Task: estimate the SevenNet-0 (machine-learned potential) result for the Ba-Rh-Zn compound BaRh₂Zn₃ [P6/mmm, #191] (remark: doubtful: it relaxed to a cell whose proportions differ from the given one's by over 8%).
Answer: Hill shear modulus 25.92 GPa, modulus of elasticity (Hill average) 70.82 GPa, elastic modulus C11 104.2 GPa, elastic modulus C12 63.98 GPa, elastic modulus C13 86.48 GPa and elastic modulus C33 148.8 GPa

Q: What does GFN1-xTB (tight binding) give for Al2 Ga2 P3 Sb1 [Cm, #8]?
A: The Hill shear modulus is 33.91 GPa, the modulus of elasticity (Hill average) is 87.43 GPa, the maximum zone-centre vibrational frequency of the computational cell is 422.2 cm-1, the Poisson's ratio ν_H in the Hill approximation is 0.289, the calculated Vickers hardness (empirical relation) is 5.120 GPa and the isotropic aggregate V_P is 5.556 km s⁻¹.

Q: What does PET-MAD-S 1.6 (machine-learned potential) give for Na2AgPO4 [I-42m]?
A: The Hill shear modulus is 21.98 GPa, the modulus of elasticity (Hill average) is 59.59 GPa, the elastic modulus C11 is 100.5 GPa, the elastic modulus C12 is 65.18 GPa, the elastic modulus C13 is 52.69 GPa and the elastic modulus C33 is 84.50 GPa.

Task: estimate the SevenNet-0 (machine-learned potential) result for titanium gallium nitride (Ti₇GaN₂) [Fm3̄m, #225].
Answer: Hill shear modulus 53.53 GPa, modulus of elasticity (Hill average) 140.4 GPa, elastic modulus C11 202.8 GPa, elastic modulus C12 84.56 GPa, elastic modulus C44 50.09 GPa and Poisson's ratio ν_H in the Hill approximation 0.311

Task: estimate the PET-OMAD-S (machine-learned potential) result for Cs2PdH6 [Fm-3m].
Answer: Hill shear modulus 5.55 GPa, modulus of elasticity (Hill average) 14.54 GPa, elastic modulus C11 20.35 GPa, elastic modulus C12 9.05 GPa, elastic modulus C44 5.48 GPa and Poisson's ratio ν_H in the Hill approximation 0.311

Task: estimate the DFT-HSE06 result for Ga1 Ge1 K1 S1 Se3 [P1, #1].
Answer: Hill shear modulus 11.78 GPa, modulus of elasticity (Hill average) 29.75 GPa, maximum zone-centre vibrational frequency of the computational cell 381.0 cm-1, mixing energy relative to KGaGeS₄ and KGaGeSe₄ in the I4̄ structure 2.274 meV per atom, Poisson's ratio ν_H in the Hill approximation 0.263 and isotropic aggregate V_P 3.173 km s⁻¹

Q: What does PET-MAD-S 1.6 (machine-learned potential) give for Nb3Ge5As [C2]?
A: The Hill shear modulus is 109.3 GPa, the modulus of elasticity (Hill average) is 258.5 GPa, the Poisson's ratio ν_H in the Hill approximation is 0.183, the isotropic aggregate V_P is 5.876 km s⁻¹, the v_t (polycrystal) is 3.662 km s⁻¹ and the Debye temperature Θ_D from the average sound velocity is 474.5 K.

Q: What does SevenNet-0 (machine-learned potential) give for Ti5MoCN5 [P3m1]?
A: The Hill shear modulus is 111.8 GPa, the modulus of elasticity (Hill average) is 295.9 GPa, the elastic modulus C11 is 427.7 GPa, the elastic modulus C12 is 189.8 GPa, the elastic modulus C13 is 224.3 GPa and the elastic modulus C33 is 375.5 GPa.

Task: estimate the rVV10 result for S5 Se1 Sn3 [Cm, #8].
Answer: Hill shear modulus 19.87 GPa, modulus of elasticity (Hill average) 50.32 GPa and Poisson's ratio ν_H in the Hill approximation 0.266

Task: estimate the PET-OMAD-S (machine-learned potential) result for Al4 As2 N1 P1 [P4̄m2, #115].
Answer: Hill shear modulus 44.43 GPa, modulus of elasticity (Hill average) 114.2 GPa, elastic modulus C11 157.5 GPa, elastic modulus C12 50.59 GPa, elastic modulus C13 68.37 GPa and elastic modulus C33 112.1 GPa

Q: What does MACE-MPA-0 (machine-learned potential) give for the Ti-Fe compound Ti₄Fe [I4/m, #87]?
A: The Hill shear modulus is 35.67 GPa, the modulus of elasticity (Hill average) is 98.17 GPa, the elastic modulus C11 is 200.6 GPa, the elastic modulus C12 is 105.2 GPa, the elastic modulus C13 is 93.21 GPa and the elastic modulus C33 is 204.8 GPa.

Q: What does PET-OMat-S (machine-learned potential) give for the Ag-Cu-In compound Ag₂CuIn [P4/mmm, #123]?
A: The Hill shear modulus is 22.59 GPa, the modulus of elasticity (Hill average) is 62.49 GPa, the elastic modulus C11 is 104.9 GPa, the elastic modulus C12 is 91.76 GPa, the elastic modulus C13 is 74.40 GPa and the elastic modulus C33 is 110.5 GPa.

Q: What does Stillinger-Weber (force field) give for Cd1 S2 Se2 Zn3 [Amm2, #38]?
A: The Hill shear modulus is 37.21 GPa, the modulus of elasticity (Hill average) is 96.27 GPa, the Poisson's ratio ν_H in the Hill approximation is 0.294, the isotropic aggregate V_P is 5.111 km s⁻¹, the v_t (polycrystal) is 2.762 km s⁻¹ and the Debye temperature Θ_D from the average sound velocity is 324.7 K.

Task: estimate the SevenNet-l3i5 (machine-learned potential) result for ScAgCd2 [Fm-3m].
Answer: Hill shear modulus 10.88 GPa, modulus of elasticity (Hill average) 31.00 GPa, elastic modulus C11 71.01 GPa, elastic modulus C12 67.75 GPa, elastic modulus C44 28.89 GPa and Poisson's ratio ν_H in the Hill approximation 0.425

Q: What does SevenNet-0 (machine-learned potential) give for the V-Cu compound V₃Cu₂ [I4/mmm, #139]?
A: The Hill shear modulus is 44.38 GPa, the modulus of elasticity (Hill average) is 125.0 GPa, the elastic modulus C11 is 270.2 GPa, the elastic modulus C12 is 212.9 GPa, the elastic modulus C13 is 197.1 GPa and the elastic modulus C33 is 300.5 GPa.

Task: estimate the EAM (force field) result for the Zr-Ta-Al compound ZrTa₂Al₄ [I4/mmm, #139].
Answer: Hill shear modulus 22.51 GPa, modulus of elasticity (Hill average) 63.50 GPa, elastic modulus C11 128.5 GPa, elastic modulus C12 120.2 GPa, elastic modulus C13 93.01 GPa and elastic modulus C33 206.9 GPa